Calculated properties

We ran r2SCAN+rVV10 on Rb2Sr2Ca5 [P4/nmm] and found that its formation energy is 0.06 eV per atom.
When NiRh3O8 [Pmmm] is calculated with r2SCAN meta-GGA, the formation energy is -0.90 eV per atom.
When NaMn5Ir4As [P4/nmm] is calculated with r2SCAN meta-GGA, the formation energy is -0.39 eV per atom.
When La2ThScNi4 [Pm] is calculated with r2SCAN meta-GGA, the formation energy is -0.35 eV per atom.
When TaWAu [P4/nmm] is calculated with DFT (PBEsol), the formation energy is -0.06 eV per atom.
When AcP [P63/mmc] is calculated with HSE06 hybrid DFT, the formation energy is -1.49 eV per atom.
We ran r2SCAN meta-GGA on Rb2Ba6CuTa3Nb6O30 [P2/m] and found that its formation energy is -3.02 eV per atom.
When La2TiRuO6 [P21/c] is calculated with r2SCAN meta-GGA, the formation energy is -3.06 eV per atom.
We ran r2SCAN+rVV10 on CsTa9Te16 [P-3m1] and found that its formation energy is -0.44 eV per atom.
We ran r2SCANh on CuMg31Ti7NbN32 [P1] and found that its formation energy is -1.13 eV per atom.
We ran r2SCAN meta-GGA on Zn6Sc5N9 [P-3m1] and found that its formation energy is -1.10 eV per atom.
When Li2TiTaAl4 [P4/mmm] is calculated with DFT (PBEsol), the formation energy is -0.24 eV per atom.
When AgInGeS4 [I-4] is calculated with r2SCAN meta-GGA, the formation energy is -0.49 eV per atom.
We ran optB86b-vdW on CsNaMg8Sb2Te6 [P-3m1] and found that its formation energy is -0.77 eV per atom.
When Mg6GeTe8 [P-42m] is calculated with r2SCAN+rVV10, the formation energy is -0.80 eV per atom.
When Al3Si [Pm-3m] is calculated with r2SCAN meta-GGA, the formation energy is 0.15 eV per atom.
We ran r2SCAN meta-GGA on Mn2Fe5AuN7 [R3m] and found that its formation energy is -0.11 eV per atom.
We ran r2SCAN meta-GGA on Co5NiGeSi [P21/m] and found that its formation energy is -0.13 eV per atom.
When Ti4Co7Si4 [P-43m] is calculated with r2SCAN meta-GGA, the formation energy is -0.67 eV per atom.
When HfCu6Ga6 [Immm] is calculated with r2SCAN meta-GGA, the formation energy is -0.23 eV per atom.
We ran r2SCAN+rVV10 on SrNb2Se4 [Pbcm] and found that its formation energy is -1.40 eV per atom.
When MoGaAl [Cmcm] is calculated with HSE06 hybrid DFT, the formation energy is -0.28 eV per atom.
When PbSi2O5 [P21/c] is calculated with r2SCAN meta-GGA, the formation energy is -2.59 eV per atom.
We ran r2SCAN meta-GGA on GaAl3O6 [C2/m] and found that its formation energy is -2.99 eV per atom.
When YHf7S12 [C2/m] is calculated with r2SCAN meta-GGA, the formation energy is -1.84 eV per atom.
We ran r2SCAN+rVV10 on TlGeVO5 [P31] and found that its formation energy is -1.94 eV per atom.
We ran r2SCAN meta-GGA on NaBiTi2O6 [I4mm] and found that its formation energy is -2.64 eV per atom.
We ran r2SCAN meta-GGA on CaPaBi2 [R-3m] and found that its formation energy is -0.70 eV per atom.
We ran r2SCAN+U on Ca2Ti5O9 [P1] and found that its formation energy is -3.17 eV per atom.
We ran r2SCAN meta-GGA on Mo5P6 [Pm] and found that its formation energy is -0.62 eV per atom.
When BaLaAlHfO6 [F-43m] is calculated with r2SCAN meta-GGA, the formation energy is -3.54 eV per atom.
When NaLi3Hf2N4 [P3m1] is calculated with r2SCAN meta-GGA, the formation energy is -1.23 eV per atom.